First-principles data

PET-OMAD-S+D3(BJ) (machine-learned potential) gives monoclinic Bi₂Sb₂Te₅Se (Pm, no. 6) a Voigt–Reuss–Hill shear modulus of 21.33 GPa, a Young's modulus E in the Hill approximation of 55.37 GPa, a highest zone-center phonon frequency of the computed cell of 163.2 cm^-1 and an E_mix (ref. BiSbTe₃ and BiSbSe₃, both R3m) of 5.609 meV atom⁻¹.

r2SCAN gives N on the Se site in trigonal CrNiSe₂ (P3̄m1, no. 164) (1/18 substitution) (remark: doubtful: it includes the strain energy of another functional's geometry) a substitution energy E_sub of 1.83 eV.

PBE predicts that Sn on the Al site in chalcopyrite AgAlSe₂ (1/8 substitution) (remark: doubtful) has a total spin magnetic moment of the cell of 0.100 μB and a largest single-site spin moment (m_max) of 0.015 μB.

RPBE gives the (11-20) surface of PbSiGe2 (R3m) (6.3 Å film) (remark: doubtful: it includes the strain energy of another functional's geometry) a specific surface energy of 0.35 J/m².

PBE predicts that Zr on the Ti site in orthorhombic Ti₂CuAl (Cmmm, no. 65) (dopant: Zr, 6.25%) has a near-Fermi-level density of states (DOS, window half-width ≈ 0.4 eV) of 0.947 states/eV per atom.

r²SCAN+D3(BJ) predicts that bcc Tl (remark: doubtful) has a near-Fermi-level density of states (DOS, window half-width ≈ 0.4 eV) of 0.515 states/eV per atom.

PBE0@PBE predicts that hexagonal La₂O₃ (P3̄m1, no. 164) has a theoretical widest band gap in the vicinity of the Fermi level of 6.354 eV and a theoretical energy of the lowest unoccupied state relative to the highest occupied state of 6.354 eV. In experiments on it, the band gap is 6.0 eV (approximate).

r2SCAN gives trigonal B₂NP (112̄0) (P3m1, no. 156) (10.1 Å thick) an E_vac − E_CBM of 3.96 eV.

r2SCAN predicts that neutral Si on the N site (site 8 of 8) in monoclinic GeSi₅N₈ (Pm, no. 6) (28-atom cell, μ_i = μ_i(pure element)) has an energy of formation of 9.12 eV.

LDA predicts that rhombohedral CdHgAsI (112̄0) (R3m, no. 160) (6.7 Å thick) has a mean nearest-neighbour distance of 2.602 angstrom, a slab thickness d between the centres of the outermost atoms of 5.041 angstrom and a shortest nearest-neighbor distance of 2.516 angstrom.

r2SCAN predicts that the (001) surface of HfTe2 (Fd-3m) (5.6 Å film) has a theoretical minimum direct band gap of 1.060 eV.

PBE+D3(BJ) predicts that trigonal Hf₃SeS₅ (P31m, no. 157) has an atomic volume of 22.2 Å³/atom.

HSE06 predicts that monoclinic InGa₂Al₃P₆ (Cm, no. 8) (remark: doubtful: it includes the strain energy of another functional's geometry) has an E_mix (ref. GaAlP₂ and InAlP₂, both R3m) of -1.855 meV atom⁻¹.

PBEsol gives Sb on the Re site in orthorhombic MoReS₂Te₂ (Imm2, no. 44) (1/4 substitution) a substitution energy E_sub of 2.06 eV.

PBEsol predicts that trigonal In₂GaAs₂Sb (112̄0) (P3m1, no. 156) (6.5 Å thick) has an ionization potential (IP) of 4.90 eV.

LDA gives the (100) surface of InGa2Sb3 (I-4m2) (8.8 Å film) an E_vac − E_CBM of 4.08 eV.

AM05 gives tetragonal Mn₃Zn₂Al (110) (P4/mmm, no. 123) (3.9 Å thick) a near-Fermi-level density of states (DOS, window half-width ≈ 0.2 eV) of 0.926 states/eV per atom, a spin polarisation in the vicinity of the Fermi level of -56.92 % and a largest single-site spin moment (m_max) of 3.941 μB.

PBEsol predicts that Zr on the Nb site in cubic NbC (1/16 substitution) has a near-Fermi-level density of states (DOS, window half-width ≈ 0.4 eV) of 0.357 states/eV per atom.

PBEsol gives KNaAl2Te4 (I422) a mean high-frequency relative permittivity of 7.269 and an isotropically averaged refractive index n(λ → ∞) of 2.696.

PBEsol predicts that tetragonal Ta₂WMo₂ (I4mm, no. 107) has an E_form of -0.17 eV/atom.

PBEsol gives tetragonal Sc₄AlN₅ (110) (I4/m, no. 87) (4.9 Å thick) a specific surface energy of 2.26 J/m².

vdW-DF predicts that the (110) surface of zinc-blende MgSe (F-43m) (6.3 Å film) has a theoretical minimum direct band gap of 2.719 eV. Experiment gives bulk MgSe (zinc blende, F-43m) a band gap of 4.05 eV (300 K).

PBEsol gives a neutral vacancy on the Si sublattice (4-fold site) in monoclinic ZnSiO₃ (Cm, no. 8) (30-atom cell, μ_i = μ_i(pure element)) an energy of formation of 9.97 eV.

PBE predicts that orthorhombic SnGe₇ (Pmm2, no. 25) has an a-axis length of 4.151 angstrom, a lattice constant b of 8.314 angstrom and a cell length c of 5.884 angstrom.